Calculated properties

gas-phase dissociative electron attachment e⁻ + SiMe2I → SiMe2 + I⁻ by CCSD(T)//ωB97X-D3(BJ) (remark: not checked against measurements) → thermodynamic threshold (T = 0 K) -0.69 eV
hydroxylated α-cristobalite SiO₂(101) (single silanols, 4.9 OH/nm²), N atom (in C4H12NSi; bonded to 2 C and Si; accepting an H bond from O) of the adsorbed product of the step O-H* + SiH2(NEt2)2 → O-SiH2(NEt2)* + HNEt2, surface coverage 0.61 nm⁻² by HSE06 ΔSCF on r2SCAN+rVV10 geometries (remark: its lab check passed, but had no case like this; the product may have lower forms) → N 1s binding energy (referenced to the vacuum level of the adsorbate-free surface, calibrated to one measured line) 404.49 eV
bare Ru(0001), surface Ru atom (bonded to H and 9 Ru, and to C of the adsorbate; level with the adsorbate-free surface's top heavy atom; one of 2 alike) beside the adsorbed product of the step Et* → CH2=CH2* + H* (earlier: Et is adsorbed alone), coverage 0.99 per nm² by r2SCAN ΔSCF on r2SCAN+rVV10 geometries (remark: the product may have lower forms) → BE(Ru 3d5/2) relative to the Fermi edge with single-line experimental calibration 279.77 eV, EB(Ru 3d5/2) − EB(substrate Ru 3d5/2) -0.22 eV, Ru 3d5/2 BE shift from the substrate line (initial-state part only) -0.20 eV, core-hole screening contribution to the Ru 3d5/2 BE shift relative to the substrate signal -0.02 eV
indium gallium zinc oxide in R3m, gallium vacancies, ordered host, 1×10²⁰ defects per cm³ in charge state -3, excluding free-carrier scattering by HSE06 (partly with r2SCAN force constants) + T-matrix and Boltzmann transport (remark: the same calculation in r2SCAN missed its lab check on dopants that give free carriers; the defect's scattering is probably a little low; the real, disordered material conducts heat much less well; a lower structure may have been missed; this charge state may not be the stable one) → 300 K lattice thermal conductivity k⊥c 19.3 W/m-K, phonon thermal conductivity parallel to the c-axis at T = 300 K 14.8 W/m-K
C₂WY in Pnma, relaxed using the r2SCAN functional, b the shortest axis and c the longest by r2SCAN with spin–orbit coupling + Boltzmann transport with a constant relaxation time (remark: the same calculation in r2SCAN missed its lab check on Hall coefficients for a constant mean free path; the mean Hall coefficient's sign depends on the scattering that is assumed; so anisotropic that a polycrystal's value can lie far from the mean) → ordinary low-field Hall coefficient RH for B ∥ a at 295 K (negative for electrons) 1.25 ×10⁻¹⁰ m³/C, weak-field ordinary Hall coefficient at 295 K with the magnetic field along the b axis -9.31 ×10⁻¹⁰ m³/C, weak-field ordinary Hall constant at 295 K for a c-axis field (positive if hole-like) 7.77 ×10⁻¹⁰ m³/C, ordinary Hall effect (OHE) coefficient averaged over orientations at 295 K (weak field, negative for electrons) -0.095 ×10⁻¹⁰ m³/C
pre-reactive complex for the protonolysis reaction BCl₃ + (CH₃)₂NNH₂ → BCl₂NHN(CH₃)₂ + HCl in the gas phase, spin singlet by PW6B95-D3(BJ)//ωB97X-D3(BJ) (remark: not checked against measurements) → ΔH_298 with respect to the isolated reactants -109.0 kJ mol⁻¹
H-terminated Si(100)-(2×1) (one H per dimer atom), C atom (in C3H6O2; bonded to 2 O and C, and to Si of the surface) of reacted EtCOOH (inserted into a surface Si-Si bond), surface coverage 0.85 nm⁻² by r2SCAN ΔSCF on r2SCAN+rVV10 geometries (remark: other products may be lower) → C 1s binding energy (referenced to the vacuum level of the adsorbate-free surface, calibrated to one measured line) 291.83 eV
a-Si₃N₄ with 4.3 NH₂/nm² and 4.3 NH/nm², reaction [C2HN3]H* + RuO4 → [C2HN3]ORuO2(OH)* at a full inhibitor layer of 1,2,4-triazole (bound by triazole + NH2* → C2H2N3* + NH3; 3.4 per nm²), less one molecule per cell,, 1.16 nm² slab cell, gas phase at 10 Pa by transition-state theory on r2SCAN+rVV10 (remark: not checked against measurements; its edge-sharing tetrahedra may be unusually reactive; one patch of a glass that a learned potential made; the slab has a lower form; with estimated vibrations) → lg(r_net / s⁻¹) per site, competing pathways excluded, T = 150 °C -5.6, lg(r_net / s⁻¹) per site, competing pathways excluded, T = 250 °C -4.5, lg(r_net / s⁻¹) per site, competing pathways excluded, T = 350 °C -3.7
a-Al₂O₃ slab with 7.2 surface OH per nm², MoO2Cl2 adsorbed on a full inhibitor layer of chlorotrimethylsilane (bound by SiMe3Cl + H* → SiC3H9* + HCl; 2.7 per nm²), simulation cell cross-section 1.11 nm² by transition-state theory on optB88-vdW//r2SCAN+rVV10 (remark: not checked against measurements; one patch of a glass that a learned potential made; the slab has a lower form; with estimated vibrations) → log10 of the rate constant for non-dissociative desorption in s⁻¹ at 250 °C 11.6, log10 of the rate constant for non-dissociative desorption in s⁻¹ at 400 °C 13.1
amorphous In-Ga-Zn oxide (In:Ga:Zn = 3:1:2), 11 non-hydroxyl O atoms (those within 4 Å of the defect) at interstitial H (charge +1; as a hydroxyl; nearest metals Zn at 2.3 Å, Zn at 2.3 Å, In at 2.6 Å, In at 2.9 Å and In at 3.0 Å) by r²SCAN (remark: not checked against measurements; a learned potential made the glass; without the cell's charged background, about 0.2 eV higher per unit of positive charge) → mean O 1s binding energy shift in the initial-state approximation, relative to the same atoms without the defect 0.26 eV
2H-molybdenum disulfide in P6₃/mmc, Si interstitial by DD-RSH-CAM (remark: a lower state may be missing; this method missed its lab check) → (+2/+1) thermodynamic transition level above the valence band edge 0.81 eV, (+2/+1) thermodynamic transition level below the conduction band edge 0.66 eV, (+1/-2) thermodynamic transition level above the valence band edge 1.04 eV, (+1/-2) thermodynamic transition level below the conduction band edge 0.42 eV
an adlayer of OH on Si-terminated C49-TiSi2(021) (axes a < c < b), 1.36 nm² cell by optB88-vdW//rev-vdW-DF2 (remark: not checked against measurements; the surface itself rearranges) → adlayer formation energy per adsorbate at 9.6/nm², with gaseous H₂O and H₂ as reference states -1.21 eV, adlayer formation energy per adsorbate at 11.1/nm², with gaseous H₂O and H₂ as reference states -1.20 eV, adlayer formation energy per adsorbate at 17.7/nm², with gaseous H₂O and H₂ as reference states -1.16 eV
gas-phase dissociation AlMe2(OMe) → AlMe(OMe) + CH3 by PBE0-D3(BJ)//ωB97X-D3(BJ) (remark: not checked against measurements) → BDE(0 K) 3.37 eV
decomposition of CH₄* to CH₃* + H* on the Al/Ni termination of NiAl(110) in the presence of preadsorbed aluminum (12.8 atoms/nm²), cell cross-section 0.94 nm^2 by rev-vdW-DF2 (remark: this method missed its lab check on clean surfaces' barriers) → Ea from the adsorbed reactant 1.55 eV, transition-state energy relative to the gas-phase reactant 1.43 eV, ΔΔE_TS (covered − clean, each vs. gas phase) 0.18 eV
W(110)/m-HfO₂(010)/W(110) (+5.6 O/nm²), W atom (bonded to 1 O at 2.12 Å and 8 W at 2.57 to 3.19 Å; in the electrode's outer plane) in a stack by r2SCAN ΔSCF (remark: atoms' shifts narrowly missed their lab check; one small model of the interface) → W 4f7/2 XPS peak position in binding energy (EF = 0, calibrated to one measured peak) 30.87 eV, W 4f chemical shift from the mean binding energy in the electrode interior -0.22 eV
gas-phase ion-pair dissociation e⁻ + GaH₂I → GaHI⁺ + H⁻ + e⁻ by CCSD(T)//ωB97X-D3(BJ) (remark: not checked against measurements) → thermodynamic threshold (T = 0 K) 9.71 eV